Crystal, Symmetry, System, Theory, Calculated lowest direct bandgap [eV], observed
rubidium sodium zinc phosphide RbNaZn2P2, "P-3m1, no. 164", -, PBE0, 2.349, -
periclase (magnesium monoxide), -, +1.5% shear strain between [001] and [110], MVS, 5.914, "unstrained MgO (Fm-3m): band gap = 7.7 eV (direct, optical)"